Calculated properties

## H at an interstitial site near the interface between (001)-oriented bixbyite In₂O₃ and an amorphous Al₂O₃ overlayer, 2.1 Å into the bixbyite In2O3 from interface 1, bonded to 1 O at charge +1, bonded to 1 In at charge -1
r2SCAN meta-GGA results
remark: one site in one model; one charge is only metastable; not converged with the cell's size; its depth differs with its charge; the same calculation in HSE06 missed its lab check
position of the +1/-1 defect level above the bixbyite In₂O₃ valence band maximum: 2.96 eV